Computed values

1T-NbTe2, nanosheet, 1L nanosheet by rVV10 -> enthalpy of formation -0.23 eV/atom
TaSn3S6Se2 (space group Pm, monoclinic), nanosheet, 1L nanosheet by r²SCAN (remark: doubtful: it includes the strain energy of another functional's geometry) -> enthalpy of formation -0.61 eV/atom
PdGeSe3 (space group C2/m) by SCAN (remark: doubtful: it includes the strain energy of another functional's geometry) -> enthalpy of formation -0.35 eV/atom
La2WN4 (space group Fddd, orthorhombic) by BEEF-vdW (remark: doubtful: it includes the strain energy of another functional's geometry) -> enthalpy of formation -1.21 eV/atom
K2NaYCl6 (space group R-3) by PET-MAD-S 1.6+D3(BJ) (machine-learned potential) -> enthalpy of formation -2.49 eV/atom
NiAg2Ir4 (space group Cm) by GGA-PBEsol -> enthalpy of formation 0.39 eV/atom
Y3IrO (space group Cmcm, orthorhombic) by HSE06 (remark: doubtful: it includes the strain energy of another functional's geometry) -> enthalpy of formation -1.65 eV/atom
Cs4CaF5 (space group I4/m, tetragonal) by LDA (remark: doubtful: it includes the strain energy of another functional's geometry) -> enthalpy of formation -3.09 eV/atom